Calculated properties

formula; space group; system; method; calculated VBM–CBM gap [eV]
AuCu5I6; P3m1; +2% equibiaxial strain in (11-20); GFN1-xTB (tight binding); 1.83
CdTiO2Se; P4/mmm; lattice parameters set to CdTiO2S values; GGA-PBEsol; 0.00